Simulation summary

- gas-phase ion-pair formation e⁻ + SiCl3(dmae) → SiCl3⁻ + dmae⁺ (rearranged) + e⁻, dmae: 2-dimethylaminoethoxo: B2GP-PLYP-D3(BJ)//ωB97X-D3(BJ) (remark: not checked against measurements) thermochemical threshold E_th(0 K) 7.03 eV
- tetragonal (P42/nmc) ZrO2 with Lu on 6.25% of the cation sites and compensating vacancies on 1.56% of the O sites, clamped to the polar phase's (111) plane at 0% biaxial strain, in its own lowest orientation, one quasi-random Zr30Lu2O63 cell: DFT (LDA) (remark: the same calculation in r2SCAN+rVV10 missed its lab check) mean strain-clamped static permittivity, electronic plus ionic 36.6, clamped out-of-plane static dielectric constant, with the fourfold axis tilted about 55° from the normal 34.6, lowest principal clamped static permittivity ε^S 22.2, intermediate principal component of the static permittivity tensor (clamped) 43.1, largest principal static relative permittivity ε^S 44.5
- tetragonal (P42/nmc) ZrO2 with Zn on 3.12% of the cation sites and compensating vacancies on 1.56% of the O sites, clamped to the polar phase's (001) plane at 0% biaxial strain, in its own lowest orientation, one quasi-random Zr31ZnO63 cell: DFT (r2SCAN) (remark: the same calculation in r2SCAN+rVV10 missed its lab check) mean strain-clamped static permittivity, electronic plus ionic 55.9, static κ normal to the film at fixed strain, in-plane fourfold axis 75.8, lowest principal clamped static permittivity ε^S 18.6, intermediate principal component of the static permittivity tensor (clamped) 70.8, largest principal static relative permittivity ε^S 78.5
- gas-phase dissociative electron attachment e⁻ + SnCl3(SMe) → SnCl3 + SMe⁻: B2GP-PLYP-D3(BJ)//ωB97X-D3(BJ) (remark: not checked against measurements) thermochemical threshold E_th(0 K) 1.02 eV
- Cu(111) (clean surface), ordered monolayer of the phosphonic acid C4H11O3P (R-PO(OH)2 → RPO3H* + ½ H2, R = butyl), coverage 5.21 molecules nm⁻², 2 per surface cell: BEEF-vdW on rev-vdW-DF2 geometries (remark: this kind of calculation missed its lab check; such changes were mostly too negative) ΔWF upon coating -0.93 eV
- a bilayer of α-In2Se3 (fourfold side up) on α-In2Se3 (fourfold side down) sliding from AbBcA BaCcB to AbBcA CbAaC stacking, at +4% biaxial strain, sites lettered from the bottom, anions in capitals: rev-vdW-DF2 (remark: the same calculation in r2SCAN+rVV10 missed its lab check; rough, as the gap is nearly or fully closed; sensitive to the choice of valence shells) shear domain-wall width w from the Frenkel-Kontorova (FK) model 2.66 nm
- otherwise clean AlN(11-20) surface, reaction NH3(g) + H* → NH2* + H2(g) (exchange with a surface group; the molecule's H atom bonds to the surface group's H atom, and the rest of the molecule stays on the surface) at a surface Al atom, in-plane supercell area 1.07 nm²: transition-state theory on HSE06-D3(BJ)//r2SCAN+rVV10 (remark: not checked against measurements; a higher saddle may lie on the way; the barrier may be largely the molecule's release from another site) log10 of the rate in s⁻¹ per unoccupied site for gas-phase reactant at 1 Torr crossing the barrier at 1100 °C 3.5, log10 of the rate in s⁻¹ per unoccupied site for gas-phase reactant at 1 Torr crossing the barrier at 1350 °C 3.4, log10 of the rate in s⁻¹ per unoccupied site for gas-phase reactant at 1 Torr crossing the barrier at 1600 °C 3.3, log10 of the rate coefficient in s⁻¹ for crossing the barrier out of the adsorbed state at 1100 °C 6.8, log10 of the rate coefficient in s⁻¹ for crossing the barrier out of the adsorbed state at 1350 °C 7.8, log10 of the rate coefficient in s⁻¹ for crossing the barrier out of the adsorbed state at 1600 °C 8.5
- Pt (Fm-3m), Ge on Pt's site at the intrinsic stacking fault on (111): PBEsol on r2SCAN geometries (remark: not checked against measurements; a lower structure may be missing; may be too low, as whole planes slid) E_seg at the site nearest the fault plane, negative for binding -0.484 eV